Computed values

α-V2O5 (Pmmn), electrons | HSE06 + SOC | Seebeck coefficient at 300 K (doping 1e+18 per cm³): -645 μV/K | Seebeck coefficient at 300 K (doping 1e+19 per cm³): -447 μV/K | Seebeck coefficient at 300 K (doping 1e+20 per cm³): -254 μV/K | Seebeck coefficient at 300 K (doping 1e+21 per cm³): -94 μV/K
ferrous dititanate (FeTi$_2$O$_5$) (C2/c, #15) | r²SCAN+U (remark: without LO-TO splitting) | top optical phonon: 768 cm⁻¹